r2SCAN predicts that a (110)-oriented surface of WVCaSrO$_6$ in P$\bar{1}$, No. 2 has a surface energy of 1.40 J/m².
PBEsol predicts that a (101)-oriented surface of Al$_2$RhFe in P4/mmm, No. 123 has a surface energy of 2.52 J/m².
r2SCAN gives a (111)-oriented surface of TlRuV$_6$ in Pm$\bar{3}$, No. 200 a surface energy of 2.39 J/m².
r2SCAN gives a (010)-oriented surface of TaTi$_2$O$_2$N$_3$ in Cmcm, No. 63 a surface energy of 0.95 J/m².
r2SCAN gives the (100) surface of MnGeN2 in Pna21 a surface energy of 1.67 J/m².
r2SCAN predicts that a (110)-oriented surface of GaCoMn$_2$ in P4$_2$/mnm, No. 136 has a surface energy of 1.95 J/m².
r2SCAN gives a (110)-oriented surface of Sn$_2$Al$_3$Nb$_{15}$ in P4$_2$/m, No. 84 a surface energy of 2.13 J/m².
r2SCAN gives a (116)-oriented surface of chalcopyrite BeSiAs$_2$ in I$\bar{4}$2d, No. 122 a surface energy of 1.14 J/m².
r2SCAN predicts that a (11$\bar{2}$0)-oriented surface of Ca$_3$Si$_4$ in P6$_3$/m, No. 176 has a surface energy of 0.93 J/m².
r2SCAN gives a (110)-oriented surface of AlIr$_4$Fe$_2$Mg in P4mm, No. 99 a surface energy of 2.38 J/m².
r2SCAN gives a (0001)-oriented surface of Ge$_2$TcO$_6$ in P$\bar{3}$1m, No. 162 a surface energy of 1.96 J/m².
r²SCAN+rVV10 predicts that a (10$\bar{1}$7)-oriented surface of Sn$_5$In$_3$Li$_3$ in R3m, No. 160 has a surface energy of 0.64 J/m².
r2SCAN gives a (102)-oriented surface of Co$_4$CN$_5$ in P$\bar{4}$m2, No. 115 a surface energy of 1.08 J/m².
r2SCAN predicts that a (110)-oriented surface of MnTe$_2$ in Pnnm, No. 58 has a surface energy of 0.46 J/m².
r2SCAN gives a (221)-oriented surface of AlYB$_4$ in Cmmm, No. 65 a surface energy of 1.96 J/m².
r2SCAN predicts that a (100)-oriented surface of TlPm$_3$Ca$_3$CSbN in P4mm, No. 99 has a surface energy of 0.88 J/m².